| Compound | Case | Theory | Result |
|---|---|---|---|
| 3R-molybdenum disulfide | B_Mo | HSE | shortest B–S separation, defect charge 0 1.90 angstrom; off-center displacement of B (charge state 0) 0.97 angstrom; shortest B–S separation, defect charge -1 1.90 angstrom; off-center displacement of B (charge state -1) 0.93 angstrom; shortest B–S separation, defect charge -2 1.89 angstrom; off-center displacement of B (charge state -2) 0.87 angstrom |
| zincblende cadmium sulfide | B_i | DD-RSH-CAM | shortest B–S separation, defect charge +3 1.83 angstrom; shortest B–S separation, defect charge +1 1.66 angstrom; shortest B–S separation, defect charge 0 1.71 angstrom |